Within RPBE, diffusion of the Si self-interstitial along the (112)[1-10] symmetric tilt grain boundary in C11b WSi2 (remark: not checked against measurements) is found to have a segregation energy from the same defect in bulk WSi2 (negative if bound) of -4.59 eV.